Calculated properties

| crystal | symmetry | case | functional | remark | result |
|---|---|---|---|---|---|
| β-Ga2O3 | C2/m | Bi incorporated on the Ga sublattice (BiGa), octahedral Ga position, charge q = 0, defect density 1e20 cm⁻³ | HSE06 (partly with r2SCAN force constants) + T-matrix and Boltzmann transport | the same calculation in r2SCAN missed its lab check | average inverse relaxation time for phonon-defect scattering at 1.5 THz 180 ns⁻¹; average inverse relaxation time for phonon-defect scattering at 2 THz 85 ns⁻¹; average inverse relaxation time for phonon-defect scattering at 3 THz 140 ns⁻¹; average inverse relaxation time for phonon-defect scattering at 4 THz 82 ns⁻¹; average inverse relaxation time for phonon-defect scattering at 6 THz 84 ns⁻¹ |
| TeZn | - | O incorporated on the Te sublattice (OTe), 1 x 10^20 uncharged defects per cm³, oxygen relaxed away from the ideal site | r2SCAN + T-matrix and Boltzmann transport | this method missed its lab check | average inverse relaxation time for phonon-defect scattering at 0.5 THz 0.48 ns⁻¹; average inverse relaxation time for phonon-defect scattering at 1 THz 19 ns⁻¹; average inverse relaxation time for phonon-defect scattering at 1.5 THz 48 ns⁻¹; average inverse relaxation time for phonon-defect scattering at 2 THz 81 ns⁻¹ |
| zinc-blende Ge0.5Si0.5 | - | Fe incorporated on the Si sublattice (FeSi), ordered approximant, q = -2 defect with 4 unpaired e⁻, 1E20 defects/cc, free-carrier scattering not included | r2SCAN + T-matrix and Boltzmann transport | this method missed its lab check on dopants that give free carriers; leaves out scattering by the defect's spin or reorientation; the real, disordered material conducts heat much less well | average inverse relaxation time for phonon-defect scattering at 0.5 THz 0.029 ns⁻¹; average inverse relaxation time for phonon-defect scattering at 1 THz 0.54 ns⁻¹; average inverse relaxation time for phonon-defect scattering at 1.5 THz 4.1 ns⁻¹; average inverse relaxation time for phonon-defect scattering at 2 THz 71 ns⁻¹; average inverse relaxation time for phonon-defect scattering at 3 THz 110 ns⁻¹; average inverse relaxation time for phonon-defect scattering at 4 THz 73 ns⁻¹ |
| AsIn | - | interstitial Mg (Mg_i), charge state +2, free-carrier scattering neglected, defect concentration 1 × 10²⁰ cm⁻³ | r2SCAN + T-matrix and Boltzmann transport | this method missed its lab check on dopants that give free carriers; the defect's scattering is probably a little low; the host's gap nearly or wholly closes in this functional | average inverse relaxation time for phonon-defect scattering at 0.5 THz 0.036 ns⁻¹; average inverse relaxation time for phonon-defect scattering at 1 THz 1.6 ns⁻¹; average inverse relaxation time for phonon-defect scattering at 1.5 THz 38 ns⁻¹; average inverse relaxation time for phonon-defect scattering at 2 THz 77 ns⁻¹ |
| GaInO4Zn | R3m | B incorporated on the Ga sublattice (BGa), ordered model, charge q = 0, n_def = 1×10²⁰ cm⁻³ | PBEsol (partly with r2SCAN force constants) + T-matrix and Boltzmann transport | the same calculation in r2SCAN missed its lab check; the real, disordered material conducts heat much less well | average inverse relaxation time for phonon-defect scattering at 1.5 THz 2.6 ns⁻¹ |
| beta-CSi | - | Cr incorporated on the Si sublattice (CrSi), 1 × 10²⁰ cm⁻³ defects in the +1 charge state, 1 unpaired electron each, excluding scattering by free carriers | r2SCAN + T-matrix and Boltzmann transport | this method missed its lab check on dopants that give free carriers; the defect's scattering is probably a little low; leaves out scattering by the defect's spin or reorientation | average inverse relaxation time for phonon-defect scattering at 2 THz 0.13 ns⁻¹; average inverse relaxation time for phonon-defect scattering at 3 THz 0.75 ns⁻¹; average inverse relaxation time for phonon-defect scattering at 4 THz 3.0 ns⁻¹; average inverse relaxation time for phonon-defect scattering at 6 THz 63 ns⁻¹; average inverse relaxation time for phonon-defect scattering at 8 THz 130 ns⁻¹; average inverse relaxation time for phonon-defect scattering at 12 THz 74 ns⁻¹ |
| β-N4Si3 | - | interstitial Pt (Pt_i), charge q = 0, n_def = 1×10²⁰ cm⁻³ | r2SCAN + T-matrix and Boltzmann transport | this method missed its lab check; the change in the bonds probably reaches beyond the atoms calculated; this method makes the pure crystal's conductivity far too high | average inverse relaxation time for phonon-defect scattering at 2 THz 92 ns⁻¹; average inverse relaxation time for phonon-defect scattering at 3 THz 14 ns⁻¹; average inverse relaxation time for phonon-defect scattering at 4 THz 13 ns⁻¹; average inverse relaxation time for phonon-defect scattering at 6 THz 39 ns⁻¹; average inverse relaxation time for phonon-defect scattering at 8 THz 99 ns⁻¹; average inverse relaxation time for phonon-defect scattering at 12 THz 77 ns⁻¹ |
| bixbyite In2O3 | Ia-3 | interstitial Ni, charge +2, 2 unpaired electrons, no free-carrier scattering, 1e20 defects/cm³ | HSE06 (partly with r2SCAN force constants) + T-matrix and Boltzmann transport | the same calculation in r2SCAN missed its lab check on dopants that give free carriers; the defect's scattering is probably a little low; leaves out scattering by the defect's spin or reorientation | average inverse relaxation time for phonon-defect scattering at 0.5 THz 0.033 ns⁻¹; average inverse relaxation time for phonon-defect scattering at 1 THz 0.60 ns⁻¹; average inverse relaxation time for phonon-defect scattering at 1.5 THz 3.9 ns⁻¹; average inverse relaxation time for phonon-defect scattering at 2 THz 18 ns⁻¹; average inverse relaxation time for phonon-defect scattering at 3 THz 110 ns⁻¹; average inverse relaxation time for phonon-defect scattering at 4 THz 110 ns⁻¹ |
| zinc-blende GaSb | F-43m | Na on Ga's site, charge -2, Na relaxed off the site, like an interstitial beside a vacancy, no free-carrier scattering, 1e20 defects/cm³ | PBEsol (partly with r2SCAN force constants) + T-matrix and Boltzmann transport | the same calculation in r2SCAN missed its lab check on dopants that give free carriers; the defect's scattering is probably a little low; from a small supercell, whose images affect the defect strongly; the host's gap nearly or wholly closes in this functional | average inverse relaxation time for phonon-defect scattering at 0.5 THz 0.57 ns⁻¹; average inverse relaxation time for phonon-defect scattering at 1 THz 30 ns⁻¹; average inverse relaxation time for phonon-defect scattering at 1.5 THz 81 ns⁻¹; average inverse relaxation time for phonon-defect scattering at 2 THz 110 ns⁻¹; average inverse relaxation time for phonon-defect scattering at 3 THz 70 ns⁻¹ |
| Ge | - | substitutional I atom (IGe), charge state +1, free-carrier scattering neglected, defect concentration 1 × 10²⁰ cm⁻³ | HSE06 (partly with r2SCAN force constants) + T-matrix and Boltzmann transport | the same calculation in r2SCAN missed its lab check on dopants that give free carriers; rough, as its electronic state depends on the k-points; the force constants are rough | average inverse relaxation time for phonon-defect scattering at 0.5 THz 0.21 ns⁻¹; average inverse relaxation time for phonon-defect scattering at 1 THz 4.9 ns⁻¹; average inverse relaxation time for phonon-defect scattering at 1.5 THz 170 ns⁻¹; average inverse relaxation time for phonon-defect scattering at 2 THz 130 ns⁻¹; average inverse relaxation time for phonon-defect scattering at 3 THz 100 ns⁻¹; average inverse relaxation time for phonon-defect scattering at 4 THz 79 ns⁻¹ |
| InP | - | interstitial Au (Au_i), charge state +1, free-carrier scattering neglected, defect concentration 1 × 10²⁰ cm⁻³ | PBEsol (partly with r2SCAN force constants) + T-matrix and Boltzmann transport | the same calculation in r2SCAN missed its lab check on dopants that give free carriers; the defect's scattering is probably a little low; rough, as an atom is too loosely held to be harmonic | average inverse relaxation time for phonon-defect scattering at 0.5 THz 0.43 ns⁻¹; average inverse relaxation time for phonon-defect scattering at 1 THz 100 ns⁻¹; average inverse relaxation time for phonon-defect scattering at 1.5 THz 85 ns⁻¹; average inverse relaxation time for phonon-defect scattering at 2 THz 82 ns⁻¹; average inverse relaxation time for phonon-defect scattering at 3 THz 39 ns⁻¹ |